Computed values

a learned potential, in random cells that it relaxed and DFT didn't gives ordered Ba1.5Sr0.5As [No. 164] (pair: Ba Sr) a MLFF-predicted energy of ordering for MLFF-relaxed structures not relaxed in DFT of 1 meV/atom.